First-principles data

2H-MoS2:Nb (P63/mmc, [Nb] = 5.8×10²⁰ cm⁻³, 3.12% of Mo sites), bulk layered host, neutral dopant superlattice, pristine r2SCAN+rVV10 lattice constants, dopant site symmetry -6m2 by r2SCAN+rVV10 (remark: not checked against measurements) → average Nb nearest-neighbor distance 2.444 Å, displacement Δr of Nb relative to the host lattice site 0.00 Å, mean nearest-neighbour distance at the substitution site in the pristine host 2.405 Å